First-principles data

[r2SCAN shifted to the HSE06 gap] ordered LaIn0.5Ga0.5O3 [P21/c]: RI (λ = 589 nm, ⊥ ab plane) = 2.08, refractive index n along [010] at λ = 589 nm = 2.10, n (E ∥ a, λ = 589 nm) = 2.11
[r2SCAN shifted to the HSE06 gap] Zn3Al2S6 [R3]: RI at 589 nm (polarization ⊥ c) = 2.28, refractive index for 589 nm light polarised parallel to the c-axis = 2.30
[r2SCAN+rVV10 shifted to the HSE06 gap] AgHgNpCl6 [P312]: RI at 589 nm (polarization ⊥ c) = 2.47, refractive index for 589 nm light polarised parallel to the c-axis = 2.74
[r2SCAN+rVV10 shifted to the HSE06 gap] RbSm2Ag3Se5 [Cmcm]: n (E ∥ a, λ = 589 nm) = 2.97, refractive index n along [010] at λ = 589 nm = 2.92, refractive index for 589 nm light polarised parallel to the c-axis = 3.09